Simulation summary

When La3MgN (Pm-3m, cubic) is calculated with DFT-HSE06, the Voigt–Reuss–Hill shear modulus is 36.28 GPa, the E_VRH is 90.04 GPa, the elastic constant C11 is 107.9 GPa, the elastic constant C12 is 32.95 GPa, the elastic constant C44 is 35.50 GPa and the Poisson's ratio (Hill) is 0.241.
We ran DFT (LDA) on Al3InP2As2 (P-4m2, tetragonal) and found that its volume per atom is 22.3 Å³/atom.